Within r2SCAN+rVV10, Mn3Co2IrSi6 (space group C2/m, No. 12) is found to have a DOS within ~0.4 eV of E_F of 0.289 states/eV per atom.